Calculated properties

compound	symmetry	method	atomic volume [A^3/atom]
Cs2NiAs2	Cmcm	r2SCAN meta-GGA	34
K3InBrCl3	Pm-3m	r2SCAN meta-GGA	33
TlHg2SbTe4	R-3m	r²SCAN+rVV10	34
YMnIn	Imma	r2SCAN meta-GGA	23
EuSi(PO4)2	P-4	r2SCAN meta-GGA	14
AuIrF8	C2	DFT (PBE)	18
K2W3Mo3Se6	P321	r2SCAN meta-GGA	25
LiAlSiI8	P213	r2SCAN meta-GGA	44